| compound | space group | case | functional | remark | result |
|---|---|---|---|---|---|
| monoclinic HfO₂ | - | Ti interstitial, spin magnetic moments of 1 and 0 μB in charge states +3 and +2, respectively | r²SCAN | the spin is unsure; such barriers missed their lab check, and real ones can be far lower | classical capture barrier from the configuration-coordinate curves (electron capture at charge +3) 0.62 eV; Marcus capture barrier (electron capture at charge +3) 0.48 eV |
| gas-phase reaction Zr(OMe)3(OtBu) → Zr(OMe)2(OtBu) + OMe | - | - | ωB97M-V//PBE0-D3(BJ) | not checked against measurements | bond dissociation enthalpy at 298 K 465.5 kJ/mol; Gibbs energy of reaction at 298 K and 1 bar 411 kJ/mol; Gibbs energy of reaction at 500 K and 1 bar 371 kJ/mol; Gibbs energy of reaction at 700 K and 1 bar 330 kJ/mol |
| Hf-N bond breaking at the oxidized surface of hafnium nitride (modeled by the cluster Hf(OH)₃-NHHf(OH)₃) by an aqueous F⁻ etchant | - | plus 3 explicit H2O, etchant conc. 1 M, route beginning with attachment of the incoming group to the metal | ωB97M-V/C-PCM//B3LYP-D4 | this method missed its lab check; includes the metal's uptake of water; the metal may hold too few waters; forms with a further bridge, which can be much lower, were left out | Gibbs energy of the reactant complex relative to the separated reactants (25 °C) -169.6 kJ/mol; Gibbs energy of the first transition state relative to the separated reactants (Hf-F forms and H transfer, 25 °C) -170.8 kJ/mol; Gibbs energy of the intermediate relative to the separated reactants (with the bond whole and a new group other than water on the metal, 25 °C) -254.3 kJ/mol; Gibbs energy of the second transition state relative to the separated reactants (Hf-N breaks, 25 °C) -156.6 kJ/mol; Gibbs energy of the product complex relative to the separated reactants (25 °C) -267.9 kJ/mol |
| one Li atom on free-standing pristine monolayer 1H-TaS2 | - | - | rev-vdW-DF2 | the same calculation in r2SCAN+rVV10 missed its lab check | binding energy (at its deepest site, against the free atom, positive if bound) 3.59 eV; energy relative to the free atom (at the transition state for passing through) 0.79 eV; energy relative to bulk Li (at its deepest site) -2.03 eV; energy relative to bulk Li (at the transition state for passing through) 2.35 eV |
| pristine Mo(110) | - | surface Mo atom (bonded to 10 Mo, and to Cl and Hf of the adsorbate; 0.1 Å below the adsorbate-free surface's top heavy atom) beside reacted HfCp2Cl2 (split into C10H9ClHf (on Mo), H (on Mo) and Cl (on Mo)), adsorbate coverage of 0.89 per nm² | RPBE ΔSCF on r²SCAN+rVV10 geometries | its lab check passed, but had no case like this; other products may be lower | core-level Mo 3d5/2 binding energy (from the Fermi level, calibrated to one measured line) 227.52 eV; core-level Mo 3d5/2 binding-energy shift (relative to the substrate's own line) -0.38 eV |
| PdAl (201) surface | P2₁3 | outer planes as cut: Al/Al/Pd/Pd at depths of 0.0/0.3/0.5/0.7 Å | r²SCAN+rVV10//rev-vdW-DF2 | not checked against measurements | surface energy 2.3 J/m2 |
| the aqueous oxidation of the Si-H bond of Si(SiH3)(PH2)(OH)-H (a cluster model of silicon with phosphorus) by HO2⁻ | - | 3 further explicit waters, etchant at 1 mol/L, multistep oxidation | LC-ωPBE-D3(BJ)/SMD//B3LYP-D4 | this method missed its lab check | Gibbs energy of the reactant complex relative to the separated reactants (25 °C) -6.1 kJ/mol; Gibbs energy of the first transition state relative to the separated reactants (Si-O forms, 25 °C) 20.4 kJ/mol; Gibbs energy of the intermediate relative to the separated reactants (adduct, 25 °C) 5.1 kJ/mol; Gibbs energy of the second transition state relative to the separated reactants (H-O forms, Si-H breaks, O-O breaks and H transfer, 25 °C) 71.4 kJ/mol; Gibbs energy of the product complex relative to the separated reactants (25 °C) -456.1 kJ/mol |
| am-SiO₂ with a surface OH concentration of 4.1 per nm² | - | surface O atom (bonded to Si, and to Si of the adsorbate; 0.4 Å below the adsorbate-free surface's top heavy atom) beside the adsorbed product of the step O-SiHCl2* + H2O → O-SiHCl(OH)* + HCl (earlier: SiHCl3 binds at O-H and loses Cl as HCl), adsorbate coverage of 0.69 per nm² | r²SCAN ΔSCF on r²SCAN+rVV10 geometries | its lab check passed, but had no case like this; one small patch, and a learned potential made the glass; the surface is metastable, as it has a lower form; the product may have lower forms | core-level O 1s binding energy (from the vacuum level of the adsorbate-free surface, calibrated to one measured line) 538.29 eV; core-level O 1s binding-energy shift (relative to the substrate's own line) 0.08 eV; initial-state part of the O 1s shift (relative to the substrate's own line) -0.04 eV; final-state (screening) part of the O 1s shift (relative to the substrate's own line) 0.12 eV |
| aqueous [Pb(H2O)6]²⁺ | - | distorted pentagonal pyramidal, singlet | B3LYP-D4/C-PCM with no outer waters | - | O-H bond length of the most positive H 0.972 Å; zero-point energy 370.8 kJ/mol; coordination number of Pb 6 |
| Si at the Σ3 (111)[1-10] symmetric tilt grain boundary (coherent twin) in fcc Ir | - | substituting for Ir, 5.21 solute atoms per nm² | PBEsol + Landauer transport | the same calculation in r2SCAN missed its lab check on pure metals' clean boundaries; may not be converged | specific resistance added to the clean boundary's 0.373 fΩ m²; specific resistance 0.469 fΩ m²; mean electron reflection probability 47.4 %; Landauer conductance per area 1.009 ×10¹⁵ S/m² |
| gaseous LaH2(OH) | - | name: dihydrido(hydroxo)lanthanum | ωB97M-V//ωB97X-D3(BJ) | - | H 1s share of the orbital emptied by vertical ionization 69 %; La 5d share of the orbital emptied by vertical ionization 21 %; share of the orbital emptied by vertical ionization that lies outside the free atoms' occupied shells 5 %; root-mean-square radius of the orbital emptied by vertical ionization 2.0 Å |
| solid W(C8H10)(CO)3 (C8H10 has SMILES Cc1cccc(C)c1) | - | molecular crystal, space group P21/m, 2 formula units per primitive cell, hypothetical packing copied from the Cr analogue | rev-vdW-DF2 | this method missed its lab check on differences between like compounds; this functional's sublimation energies depend on the pseudopotentials | static sublimation energy (no vibrations) 113.8 kJ/mol; sublimation enthalpy at 298 K 107.9 kJ/mol; energy to separate the crystal into unrelaxed molecules 117.4 kJ/mol; energy change of a free molecule on relaxing from its shape in the crystal -3.6 kJ/mol |